formula, space group, system, theory, remark, result
intermetallic U2Fe2Sn, "P4/mbm, no. 127", -, HSE06, "doubtful: the average over energy may be far from the value at the Fermi level itself, and can even change the other way", density of states within about 0.4 eV of the Fermi energy 0.518 states/eV per atom
Cd5ZnTe6, Pm, -, TASK, -, calculated width of the largest electronic gap close to EF 1.934 eV; calculated energy separation between the highest filled and lowest empty states 1.934 eV
AgP3O8, C2/m, "Cu substituting for Ag, 1 in 4", HSE06, -, calculated width of the largest electronic gap close to EF 4.010 eV; calculated energy separation between the highest filled and lowest empty states 4.010 eV
intermetallic BaIrPdIn2, "P4/nmm, no. 129", -, PBEsol, without LO-TO splitting, highest optical phonon frequency at Γ 174 cm⁻¹
intermetallic UOs2, "P6_3/mmc, no. 194", "lanthanum dopant on a uranium site, 25% La substitution", HSE06, -, density of states within about 0.4 eV of the Fermi energy 0.772 states/eV per atom; spin polarization P close to the Fermi level 15.31 %; net spin magnetisation per cell 4.672 μ_B; largest local spin magnetic moment μ_spin 1.899 μ_B
KCuBi2S4, P21, "Ca substituting for K, 1 in 4", HSE06, -, calculated width of the largest electronic gap close to EF 1.167 eV; calculated energy separation between the highest filled and lowest empty states 0.000 eV
Si4CGe3, "I-42m, no. 121", "boron dopant on a carbon site, substituted fraction x = 1/8", HSE06, -, calculated width of the largest electronic gap close to EF 0.732 eV; calculated energy separation between the highest filled and lowest empty states 0.000 eV
Cs2CaI4, I4/mmm, "(100) surface, 9.1 Å film", r²SCAN, -, E_vac − E_VBM 5.53 eV
YNbSi, I4/mmm, "(001) surface, 15.5 Å film", BEEF-vdW, -, density of states within about 0.2 eV of the Fermi energy 0.866 states/eV per atom
MnRh2In, P4/mmm, "neutral In-on-Rh antisite, under -1% of biaxial strain in the (001) plane, 32-atom cell", PBEsol, -, average nearest-neighbor outward relaxation at the defect site 0.038 angstrom; maximum host-atom displacement 0.117 angstrom
intermetallic Pt2Cu3(110), "P4_2/m, no. 84", 8.2 Å thin film, HSE06, -, density of states within about 0.2 eV of the Fermi energy 0.391 states/eV per atom
zirconium tantalum silicide ZrTaSi, "P4/nmm, no. 129", "(100) surface plane, 3.8 Å thin film", r²SCAN, -, mean distance to the closest neighbouring atom 2.630 angstrom; z_max − z_min of the slab's atomic positions 1.930 angstrom; closest atom–atom distance 2.625 angstrom
CaAgAsO4, "I-4, no. 82", "potassium dopant on a calcium site, substituted fraction x = 1/4", HSE06, -, calculated width of the largest electronic gap close to EF 2.014 eV; calculated energy separation between the highest filled and lowest empty states 1.230 eV; net spin magnetisation per cell 1 μ_B; largest local spin magnetic moment μ_spin 0.512 μ_B
Sc2SbO2, "I4/mmm, no. 139", "molybdenum dopant on an antimony site, substituted fraction x = 1/5", HSE06, -, density of states within about 0.4 eV of the Fermi energy 0.104 states/eV per atom; spin polarization P close to the Fermi level 43.31 %; net spin magnetisation per cell 2.011 μ_B; largest local spin magnetic moment μ_spin 1.936 μ_B
Ca2MgWN4, Pmn21, "(010) surface, 12.8 Å film", HISS, doubtful: it includes the strain energy of another functional's geometry, specific surface energy 0.97 J/m^2
TlSe-type InGaTe2, "I4/mcm, no. 140", "niobium dopant on a gallium site, substituted fraction x = 1/8", PET-OMat-S (machine-learned potential), -, substitutional energy 1.24 eV
iron trialuminide(001), "P4_2/mnm, no. 136", 12.6 Å thin film, PET-OMat-S (machine-learned potential), -, specific surface energy 2.04 J/m^2
intermetallic ZrAg4, -, "thin (001)-oriented layer, ~14 Å thick ({110} of the parent cubic lattice), outermost Ag replaced by Cd", PBEsol, -, electron work function 4.05 eV
MoCo3Al2, P4/mmm, "(110) surface, 7.7 Å film", HSE06, -, density of states within about 0.2 eV of the Fermi energy 0.379 states/eV per atom
NiAl2O4, I41/amd, "Hf substituting for Al, 1 in 8", LDA, -, density of states within about 0.4 eV of the Fermi energy 0.460 states/eV per atom; spin polarization P close to the Fermi level -98.88 %; net spin magnetisation per cell 7 μ_B; largest local spin magnetic moment μ_spin 1.456 μ_B
intermetallic CaAgZn4, "F-43m, no. 216", "scandium dopant on a calcium site, substituted fraction x = 1/4", r²SCAN, -, length of lattice vector a 7.376 angstrom; ⟨d⟩ from the doped site to its 16 NNs 3.029 angstrom; volume change per atom -1.782 %
Y2Ga2ICl7, P1, -, rVV10, -, average distance from Cl to its 3 nearest neighbors 2.866 angstrom
intermetallic SrCa2Au(010), "Pnma, no. 62", 14.9 Å thin film, r²SCAN, -, density of states within about 0.2 eV of the Fermi energy 0.872 states/eV per atom
Y3PtIn5, P-62m, "(10-10) surface, 12.8 Å film", r2SCAN+SOC, -, density of states within about 0.2 eV of the Fermi energy 0.481 states/eV per atom